r²SCAN+rVV10 predicts that Ga$_2$SnTe$_4$ (space group #79) has a formation energy per atom of -0.32 eV per atom. r²SCAN+rVV10 gives CsNaSn$_2$Sb$_2$ (space group #160) a bulk modulus K of 26 GPa. PBEsol predicts that the (131) face of orthorhombic chromium monoboride (no spin) has a surface formation energy of 3.79 J m-2. r²SCAN predicts that La$_2$SnO$_2$S$_2$ (space group #166) has a formation energy per atom of -2.56 eV per atom.